Simulation summary

Formula  System  Functional  Remark  Segregation energy relative to a substitutional site in bulk NiSi2 (negative = favorable segregation) [eV]
B in place of Si at the Σ = 5 (210) symmetric tilt grain boundary (tilt axis [001]) in fluorite NiSi2  solute in place of a boundary-plane Si atom, 1 per 1.30 nm²  r²SCAN  not checked against measurements  -0.39